First-principles data

transition-state theory on RPBE with PBEsol's prefactor run on antimony adatom on tungsten (211) (remark: the same calculation in r2SCAN+rVV10 missed its lab check on barriers) finished: single-path hopping rate in the most favorable direction at 25 °C = 1.3e+06 s⁻¹, single-path hopping rate in the most favorable direction at 100 °C = 2.2e+07 s⁻¹, single-path hopping rate in the most favorable direction at 250 °C = 5.3e+08 s⁻¹, single-path hopping rate in the most favorable direction at 400 °C = 3.2e+09 s⁻¹
PBEsol on r2SCAN geometries run on TiSi (Pnma), Ag(Ti) center (remark: not checked against measurements) finished: Ag impurity formation energy, referenced to bulk Ag and bulk Ti = 3.34 eV
r2SCAN on HSE06 geometries run on zinc-blende SiGe, (Ga(Si) + Ga(Si)) complex, an ordered alloy, charge -1, spin 1/2, about C2v symmetry, nucleus: Si with 4 Ge at 2.40 Å, 6.05 Å from the atom with the most spin, mean of 2 alike (remark: the cell is far too small for this state) finished: spin-up minus spin-down electron count in the atom's Voronoi cell = 0.021 electrons
RPBE run on Ni at the coincidence interface of Ir(111) with N-terminated TiN(111), one solute atom per 1.02 nm², matched at 16:13 surface cells, rotated by 13.9°, TiN strained by 0.8% and 0.8% (remark: the same calculation in r2SCAN missed its lab check; an idealized interface, with no sites tried inside the TiN) finished: Rice-Wang change in cleavage work per impurity atom (negative when embrittling), impurity left on the Ir side of the cleaved interface = -0.97 eV